Simulation summary

When LaTlO3 (#185) is calculated with the study of doping limits (r²SCAN, against HSE06's band edges), the p-type doping limit above the valence-band top is 1.00 eV, the n-type doping limit below the conduction-band bottom is -0.52 eV and the lower doping limit is -0.52 eV. We ran the study of doping limits (r²SCAN+rVV10, against HSE06's band edges) on InBiRb2S4 (#13) and found that its p-type doping limit above the valence-band top is 0.28 eV, its n-type doping limit below the conduction-band bottom is 0.82 eV and its higher doping limit is 0.82 eV. We ran the study of doping limits (r²SCAN, against HSE06's band edges) on SnO2 (Pbca) and found that its p-type doping limit above the valence-band top is 1.11 eV and its n-type doping limit below the conduction-band bottom is -2.40 eV. We ran the study of doping limits (r²SCAN, against HSE06's band edges) on PbCa2O4 (#55) and found that its p-type doping limit above the valence-band top is 1.17 eV and its n-type doping limit below the conduction-band bottom is -0.05 eV. When Mg2SrAs2 (#164) is calculated with the study of doping limits (r²SCAN+rVV10, against HSE06's band edges), the p-type doping limit above the valence-band top is -0.24 eV, the n-type doping limit below the conduction-band bottom is -0.39 eV and the higher doping limit is -0.24 eV. When Cd3MgTeS3 (#156) is calculated with the study of doping limits (r²SCAN+rVV10, against HSE06's band edges), the p-type doping limit above the valence-band top is -0.81 eV and the n-type doping limit below the conduction-band bottom is -0.24 eV. When orthorhombic InS is calculated with the study of doping limits (r²SCAN+rVV10, against HSE06's band edges), the p-type doping limit above the valence-band top is 0.09 eV and the n-type doping limit below the conduction-band bottom is -0.30 eV. We ran the study of doping limits (r²SCAN, against HSE06's band edges) on Ga4In2O9 (#193) and found that its p-type doping limit above the valence-band top is 1.37 eV and its n-type doping limit below the conduction-band bottom is -1.27 eV. When BiLa3O6 (#206) is calculated with the study of doping limits (r²SCAN, against HSE06's band edges), the p-type doping limit above the valence-band top is 0.29 eV and the n-type doping limit below the conduction-band bottom is 2.03 eV. When orthorhombic Pr2SiO4Te is calculated with the study of doping limits (r²SCAN, against HSE06's band edges), the p-type doping limit above the valence-band top is -0.08 eV. When LiZnGeVN4 (#82) is calculated with the study of doping limits (r²SCAN+rVV10, against HSE06's band edges), the p-type doping limit above the valence-band top is 1.80 eV, the n-type doping limit below the conduction-band bottom is 0.30 eV and the lower doping limit is 0.30 eV. When Cu3PSe4 (I-42m) is calculated with the study of doping limits (r²SCAN, against HSE06's band edges), the p-type doping limit above the valence-band top is -0.98 eV and the n-type doping limit below the conduction-band bottom is 0.50 eV. We ran the study of doping limits (r²SCAN, against HSE06's band edges) on Cs2NdTbTe4 (P2/m) and found that its p-type doping limit above the valence-band top is -0.47 eV and its n-type doping limit below the conduction-band bottom is -0.96 eV. We ran the study of doping limits (r²SCAN+rVV10, against HSE06's band edges) on half-Heusler RuNbSb (#216) and found that its p-type doping limit above the valence-band top is -0.10 eV and its n-type doping limit below the conduction-band bottom is -0.43 eV. We ran the study of doping limits (r²SCAN, against HSE06's band edges) on VLiO2 (#194) and found that its p-type doping limit above the valence-band top is -0.69 eV and its n-type doping limit below the conduction-band bottom is -0.42 eV. When In2(CN2)3 (P321) is calculated with the study of doping limits (r²SCAN+rVV10, against HSE06's band edges), the p-type doping limit above the valence-band top is 1.56 eV and the n-type doping limit below the conduction-band bottom is -0.58 eV. When Be2CaP2 (#164) is calculated with the study of doping limits (r²SCAN+rVV10, against HSE06's band edges), the p-type doping limit above the valence-band top is -0.85 eV and the n-type doping limit below the conduction-band bottom is -0.31 eV. We ran the study of doping limits (r²SCAN+rVV10, against HSE06's band edges) on Sn5O6 (#14) and found that its p-type doping limit above the valence-band top is 0.00 eV. When La2O2Te (#139) is calculated with the study of doping limits (r²SCAN+rVV10, against HSE06's band edges), the p-type doping limit above the valence-band top is -0.40 eV and the n-type doping limit below the conduction-band bottom is -0.86 eV. When GaInS2 (#36) is calculated with the study of doping limits (r²SCAN+rVV10, against HSE06's band edges), the p-type doping limit above the valence-band top is -0.03 eV, the n-type doping limit below the conduction-band bottom is -0.19 eV and the higher doping limit is -0.03 eV. We ran the study of doping limits (r²SCAN, against HSE06's band edges) on CuKGeS3 (#17) and found that its p-type doping limit above the valence-band top is 0.21 eV and its n-type doping limit below the conduction-band bottom is 0.73 eV. We ran the study of doping limits (r²SCAN, against HSE06's band edges) on OsRuSi4 (#64) and found that its p-type doping limit above the valence-band top is -0.56 eV and its n-type doping limit below the conduction-band bottom is -0.04 eV. When SnSr3Te4 (#160) is calculated with the study of doping limits (r²SCAN+rVV10, against HSE06's band edges), the p-type doping limit above the valence-band top is -0.52 eV and the n-type doping limit below the conduction-band bottom is 0.45 eV. When Al2TeO6 (P42/mnm) is calculated with the study of doping limits (r²SCAN, against HSE06's band edges), the p-type doping limit above the valence-band top is 0.66 eV and the n-type doping limit below the conduction-band bottom is 0.38 eV. When Ti3Sn2O8 (R32) is calculated with the study of doping limits (r²SCAN+rVV10, against HSE06's band edges), the p-type doping limit above the valence-band top is 1.27 eV, the n-type doping limit below the conduction-band bottom is 0.17 eV and the lower doping limit is 0.17 eV. We ran the study of doping limits (r²SCAN, against HSE06's band edges) on Al2CTe (#122) and found that its p-type doping limit above the valence-band top is 0.55 eV and its n-type doping limit below the conduction-band bottom is -1.62 eV. When Pt3Hf3Sb4 (#220) is calculated with the study of doping limits (r²SCAN, against HSE06's band edges), the p-type doping limit above the valence-band top is -0.22 eV and the n-type doping limit below the conduction-band bottom is 0.09 eV. We ran the study of doping limits (r²SCAN+rVV10, against HSE06's band edges) on SrTa2N4 (Pnma) and found that its p-type doping limit above the valence-band top is 1.17 eV, its n-type doping limit below the conduction-band bottom is -0.67 eV and its higher doping limit is 1.17 eV. We ran the study of doping limits (r²SCAN, against HSE06's band edges) on Cu2KRbSe2 (#164) and found that its p-type doping limit above the valence-band top is -1.12 eV and its n-type doping limit below the conduction-band bottom is 0.84 eV. When SnSe2 (#186) is calculated with the study of doping limits (r²SCAN+rVV10, against HSE06's band edges), the p-type doping limit above the valence-band top is 0.56 eV and the n-type doping limit below the conduction-band bottom is -0.76 eV. When W2SeS3 (P-6m2) is calculated with the study of doping limits (r²SCAN+rVV10, against HSE06's band edges), the p-type doping limit above the valence-band top is -2.50 eV and the n-type doping limit below the conduction-band bottom is -1.14 eV. We ran the study of doping limits (r²SCAN+rVV10, against HSE06's band edges) on pyrite-type CdS2 and found that its p-type doping limit above the valence-band top is -0.82 eV and its n-type doping limit below the conduction-band bottom is 1.19 eV.